Calculated properties

Task: estimate the PBE0 result for NaKHgTe<sub>2</sub> in No. 115 (lattice fixed to that of NaAgHgTe<sub>2</sub>).
Answer: computed band gap 1.81 eV

Task: estimate the PET-MAD-S 1.6 (machine-learned potential) result for TaVRe<sub>2</sub> in No. 10.
Answer: lowest optical-branch frequency at the BZ center (negative for an imaginary mode) 99.01 cm⁻¹

Q: What does GGA-PBE give for a 2D slab of SbAsSe<sub>2</sub>Te?
A: The computed minimum vertical band gap is 0.995 eV.

Q: What does PW91 give for Co<sub>3</sub>Au<sub>3</sub>Al<sub>2</sub> in No. 69?
A: The total magnetic moment per atom is 0.31 Bohr magnetons per atom.

Task: estimate the GGA-PBE result for Li<sub>2</sub>CdSiO<sub>4</sub> in No. 12 ((001)-plane biaxial strain: +2.4%, cell clamped out of plane).
Answer: effective mass of electrons 0.40 m0

Task: estimate the GGA-PBE result for Li<sub>7</sub>TaO<sub>6</sub> in No. 146 (uniaxial ε_[1-100] = +1.5%, ε<sub>⊥</sub> = 0).
Answer: computed minimum vertical band gap 4.645 eV

Q: What does GGA-PBEsol give for VMoO5 in P4/n (+2.4% shear strain between [001] and [110]) (remark: doubtful: the cells may differ in a second way, such as a distortion that only some of them made, so their differences needn't come from the stated change)?
A: The total magnetic moment per atom is 0.09 Bohr magnetons per atom.

Q: What does LDA give for PbCaZr<sub>2</sub>O<sub>6</sub> in No. 123?
A: The formation energy per atom is -3.07 eV/atom.